{"formula": "Ti3W3Al2C4 (titanium tungsten aluminum carbide)", "sg": "P3m1", "case": "uniaxial strain ε = +1.6% along [0001]", "xc": "WC", "density of electronic states g(E) within roughly 0.4 eV on either side of the Fermi level [states/eV per atom]": 0.397}
{"formula": "plumbic oxide", "sg": "Pnma", "xc": "DFT (PBEsol)", "density of electronic states g(E) within roughly 0.4 eV on either side of the Fermi level [states/eV per atom]": 0.578}
{"formula": "Mg-Pd-Ag-Au compound Mg2Pd5Ag3Au2", "sg": "Cm", "xc": "TM", "density of electronic states g(E) within roughly 0.4 eV on either side of the Fermi level [states/eV per atom]": 0.369}
{"formula": "NiGe4 (nickel germanide)", "sg": "P3_121", "case": "(0001) biaxial strain, ε = +2%", "xc": "WC", "density of electronic states g(E) within roughly 0.4 eV on either side of the Fermi level [states/eV per atom]": 0.385}
{"formula": "Ti-Ag-Pd-Zn compound Ti8AgPdZn2", "sg": "I4/mmm", "xc": "DFT (r2SCAN)", "density of electronic states g(E) within roughly 0.4 eV on either side of the Fermi level [states/eV per atom]": 0.668}
{"formula": "Hf-Rh compound HfRh", "sg": "Pmma", "xc": "AM05", "density of electronic states g(E) within roughly 0.4 eV on either side of the Fermi level [states/eV per atom]": 0.817}
{"formula": "Hf2NbSnS8 (hafnium niobium tin sulfide)", "sg": "P2/m", "case": "uniaxial strain ε = -2% along [001]", "xc": "DFT (LDA)", "density of electronic states g(E) within roughly 0.4 eV on either side of the Fermi level [states/eV per atom]": 0.276}
{"formula": "ZrRhP (zirconium rhodium phosphide)", "sg": "Pnma", "xc": "r2SCAN+SOC", "density of electronic states g(E) within roughly 0.4 eV on either side of the Fermi level [states/eV per atom]": 0.233}
{"formula": "manganese aluminum germanide", "sg": "Pmmn", "case": "up-up-down-down magnetic structure", "xc": "DFT (LDA)", "density of electronic states g(E) within roughly 0.4 eV on either side of the Fermi level [states/eV per atom]": 0.774, "largest atomic spin magnetic moment [μ_B]": 1.413, "energy relative to the ferromagnetically initialized state [meV per Mn atom]": 47.40, "experiment": "MnAlGe (Cu2Sb type, P4/nmm): ordered moment 1.7 μB (for Mn, M(I) site)"}
{"formula": "WHfS2Te2", "sg": "P-3m1", "xc": "BEEF-vdW", "density of electronic states g(E) within roughly 0.4 eV on either side of the Fermi level [states/eV per atom]": 0.472}
{"formula": "In8Bi2AsP3", "sg": "Pm", "xc": "optB88-vdW", "density of electronic states g(E) within roughly 0.4 eV on either side of the Fermi level [states/eV per atom]": 0.372}
{"formula": "C12H36Br2P4Tc", "sg": "I-42m", "case": "at 1 GPa", "xc": "DFT (PBEsol)", "density of electronic states g(E) within roughly 0.4 eV on either side of the Fermi level [states/eV per atom]": 0.060, "spin polarization near EF [%]": -70.76, "largest atomic spin magnetic moment [μ_B]": 0.890}
{"formula": "Ta4MoSSe9", "sg": "R3m", "xc": "rVV10", "density of electronic states g(E) within roughly 0.4 eV on either side of the Fermi level [states/eV per atom]": 0.558}
{"formula": "HfNb5AlN7 (hafnium niobium aluminum nitride)", "sg": "I4mm", "xc": "DFT (PBEsol)", "density of electronic states g(E) within roughly 0.4 eV on either side of the Fermi level [states/eV per atom]": 0.347}
{"formula": "Co10NiPtAl4", "sg": "Imm2", "case": "-4.5% uniaxial strain along [100]", "xc": "SOGGA", "density of electronic states g(E) within roughly 0.4 eV on either side of the Fermi level [states/eV per atom]": 1.163, "spin polarization near EF [%]": -61.00, "largest atomic spin magnetic moment [μ_B]": 1.393}
{"formula": "Y6SiGe5", "sg": "C2", "case": "on the lattice of Zr6SiGe5", "xc": "DFT (PBEsol)", "density of electronic states g(E) within roughly 0.4 eV on either side of the Fermi level [states/eV per atom]": 0.604}
{"formula": "Fe-Pt-Pd compound Fe2Pt3Pd7", "sg": "C2/m", "xc": "SOGGA", "density of electronic states g(E) within roughly 0.4 eV on either side of the Fermi level [states/eV per atom]": 1.073, "spin polarization near EF [%]": -23.96, "largest atomic spin magnetic moment [μ_B]": 3.281}
{"formula": "Ir-Fe-Pd compound Ir3Fe3Pd", "sg": "Cmcm", "case": "at 9 GPa", "xc": "DFT (r2SCAN)", "density of electronic states g(E) within roughly 0.4 eV on either side of the Fermi level [states/eV per atom]": 0.853, "largest atomic spin magnetic moment [μ_B]": 3.071}
{"formula": "ordered TaReSe2.5Te1.5", "sg": "P3m1", "xc": "GAM", "density of electronic states g(E) within roughly 0.4 eV on either side of the Fermi level [states/eV per atom]": 0.710, "spin polarization near EF [%]": 12.52, "largest atomic spin magnetic moment [μ_B]": 0.572}
{"formula": "Y4CoCuPd", "sg": "P2/m", "xc": "GAM", "density of electronic states g(E) within roughly 0.4 eV on either side of the Fermi level [states/eV per atom]": 0.940}
{"formula": "ordered Hf0.25Zr0.25Ti0.5NbGe", "sg": "Amm2", "xc": "vdW-DF2", "density of electronic states g(E) within roughly 0.4 eV on either side of the Fermi level [states/eV per atom]": 0.576}
{"formula": "C4N5S3", "sg": "P-1", "xc": "r2SCAN+D3(BJ)-ATM+SOC", "density of electronic states g(E) within roughly 0.4 eV on either side of the Fermi level [states/eV per atom]": 0.182}
{"formula": "Sn3Si5C8", "sg": "P3m1", "case": "at 1 GPa", "xc": "DFT (LDA)", "density of electronic states g(E) within roughly 0.4 eV on either side of the Fermi level [states/eV per atom]": 0.185}
{"formula": "V11Cr", "sg": "Cmmm", "xc": "SOGGA", "density of electronic states g(E) within roughly 0.4 eV on either side of the Fermi level [states/eV per atom]": 1.537}